Within PBE, the (111) face of vacancy-ordered double perovskite Cl$_6$Cs$_2$Te (12.5 Å slab) is found to have an ionization energy of 6.15 eV.